DFT results

Task: estimate the r²SCAN result for Cu2ScLaGe2 [P-3m1].
Answer: ρλ product along the least favorable axis 57.4 ×10⁻¹⁶ Ω m²

Q: What does r²SCAN give for Pt2RuCr [P4/mmm]?
A: The ρλ product along the least favorable axis is 7.49 ×10⁻¹⁶ Ω m² and the spin polarization of the current is 16 %.

Q: What does r²SCAN give for PaPd3K2S6 [Fmmm]?
A: The ρλ product along the least favorable axis is 440 ×10⁻¹⁶ Ω m².

Q: What does r²SCAN give for Al5PdIrSr [Imm2]?
A: The ρλ product along the least favorable axis is 21.5 ×10⁻¹⁶ Ω m².

Task: estimate the r²SCAN+U result for NiCuO2 [P63/mmc].
Answer: ρλ product along the least favorable axis 20.2 ×10⁻¹⁶ Ω m² and spin polarization of the current 100 %

Task: estimate the r²SCAN result for ZnPtIrLa2 [P4/nmm].
Answer: ρλ product along the least favorable axis 54.7 ×10⁻¹⁶ Ω m²

Task: estimate the r²SCAN result for NiPt5Cu6 [Immm].
Answer: ρλ product along the least favorable axis 11.2 ×10⁻¹⁶ Ω m² and spin polarization of the current 19 %

Q: What does r²SCAN give for SnPt3Sr2Ge4 [P-4m2]?
A: The ρλ product along the least favorable axis is 41.5 ×10⁻¹⁶ Ω m².

Q: What does r²SCAN give for SnGa8Zn6 [R-3]?
A: The ρλ product along the least favorable axis is 16.8 ×10⁻¹⁶ Ω m².

Task: estimate the r²SCAN result for Sc5NiAu4 [P4/mmm].
Answer: ρλ product along the least favorable axis 15.2 ×10⁻¹⁶ Ω m²

Task: estimate the r²SCAN result for LaCoAl [Pnma].
Answer: ρλ product along the least favorable axis 34.1 ×10⁻¹⁶ Ω m²

Q: What does r²SCAN give for Al2InAu4La [R-3m]?
A: The ρλ product along the least favorable axis is 40.3 ×10⁻¹⁶ Ω m².

Q: What does r²SCAN give for La2Mg12Pt7 [P-6]?
A: The ρλ product along the least favorable axis is 23.8 ×10⁻¹⁶ Ω m².

Task: estimate the r²SCAN result for Y3Ag2Ga9 [Immm].
Answer: ρλ product along the least favorable axis 20.5 ×10⁻¹⁶ Ω m²

Task: estimate the r²SCAN+rVV10 result for La5Se6 [C2/m].
Answer: ρλ product along the least favorable axis 28.7 ×10⁻¹⁶ Ω m²

Q: What does r²SCAN give for HfZr2InN [P4/mmm]?
A: The ρλ product along the least favorable axis is 37.5 ×10⁻¹⁶ Ω m².

Task: estimate the r²SCAN result for Pd6Ca2P [C2/m].
Answer: ρλ product along the least favorable axis 27.1 ×10⁻¹⁶ Ω m²

Task: estimate the r²SCAN+rVV10 result for La4PS3 [I4/mmm].
Answer: ρλ product along the least favorable axis 17.6 ×10⁻¹⁶ Ω m²

Q: What does r²SCAN+rVV10 give for Au2PdSb6 [P-31m]?
A: The ρλ product along the least favorable axis is 21.0 ×10⁻¹⁶ Ω m².

Task: estimate the r²SCAN result for Zn4ZrLa3 [P4/mmm].
Answer: ρλ product along the least favorable axis 30.9 ×10⁻¹⁶ Ω m²

Task: estimate the r²SCAN result for In8RhY2 [P4/mmm].
Answer: ρλ product along the least favorable axis 28.3 ×10⁻¹⁶ Ω m²

Q: What does r²SCAN give for PdNiTa [Cmcm]?
A: The ρλ product along the least favorable axis is 23.9 ×10⁻¹⁶ Ω m².

Q: What does r²SCAN+rVV10 give for Ce2Sb [I4/mmm]?
A: The ρλ product along the least favorable axis is 68.3 ×10⁻¹⁶ Ω m² and the spin polarization of the current is 16 %.

Task: estimate the r²SCAN result for Rh4ScSr2As3 [P-4m2].
Answer: ρλ product along the least favorable axis 27.9 ×10⁻¹⁶ Ω m²